Crystal	Case	Method	Remark	C_Q(²H) [MHz]	Quadrupole asymmetry parameter η
amorphous In-Ga oxide (In:Ga = 2:1)	H atom (neighbours Ga at 1.72 Å (which has 4 O), In at 2.01 Å (4 O); nearest O at 2.48 and 2.56 Å) at an O vacancy with one H 4.4 Å away (charge +1; as H on metal; the missing O was bonded to 1 In and 2 Ga; the metals nearest to the vacant site are Ga at 2.1 Å, Ga at 2.5 Å, In at 2.7 Å, In at 3.1 Å and Ga at 3.2 Å)	HSE06 on r2SCAN geometries	such values missed their lab check, which had only other elements; a learned potential made the glass	0.061	0.18
non-crystalline InGaZnO₄ formed by cooling at 3 kelvin per picosecond	H atom (neighbours In at 1.78 Å (which has 5 O), Zn at 1.86 Å (4 O); nearest O at 2.67 and 2.82 Å) at an O vacancy holding one H (charge -1; as H on metal; the missing O was bonded to 1 In, 1 Ga and 1 Zn; nearest metals Zn at 1.7 Å, In at 2.0 Å, Ga at 2.6 Å, Ga at 3.4 Å and Ga at 3.6 Å)	LAK on r2SCAN geometries	such values missed their lab check, which had only other elements; a learned potential made the glass; metals trap two of the electrons, and in HSE06 such forms are almost never as stable as charge +1	0.065	0.19